DFT results

Within AM05, AuInSTe (space group R3m, No. 160) is found to have a DOS within ~0.2 eV of EF of 0.081 states/eV per atom.
BiO2Pb (space group P63/mmc, No. 194) (lattice fixed to that of AuPbO2) was studied in GGA-PBE, where its DOS within ~0.2 eV of EF equals 0.816 states/eV per atom.
Within GGA-PBE, Ge2PbSn (space group R3m, No. 160) (+1% strain applied along the [0001] axis) is found to have a DOS within ~0.2 eV of EF of 0.131 states/eV per atom, an energy relative to the unstrained structure of 0.631 meV per atom and a σ (uniaxial, tension positive) of 0.681 GPa.
Within r²SCAN, HfNW (space group Cm, No. 8) (lattice fixed to that of TiWN) is found to have a DOS within ~0.2 eV of EF of 0.256 states/eV per atom.
Within GGA-PBE, Ni2PtRu5 (space group Pm, No. 6) (external pressure of 6 GPa) is found to have a DOS within ~0.2 eV of EF of 1.291 states/eV per atom.
NiSi2 (nickel disilicide) (space group Fm-3m, No. 225) (-3% strain applied along the [001] axis) was studied in r²SCAN, where its DOS within ~0.2 eV of EF equals 0.267 states/eV per atom, its Fermi-surface average of vF equals 6.559 10⁵ m/s, its energy relative to the unstrained structure equals 3.817 meV per atom and its σ (uniaxial, tension positive) equals -3.162 GPa.
Within GGA-PBEsol, Au5Sr (space group P6/mmm, No. 191) (remark: doubtful) is found to have a DOS within ~0.2 eV of EF of 0.345 states/eV per atom.
Within GGA-PBEsol, CoNiPt2 (space group Pmmm, No. 47) is found to have a DOS within ~0.2 eV of EF of 1.117 states/eV per atom, a Fermi-surface average of vF of 3.258 10⁵ m/s, a spin polarization near the Fermi level of -53.51 % and a maximum site-projected spin moment of 1.996 Bohr magnetons.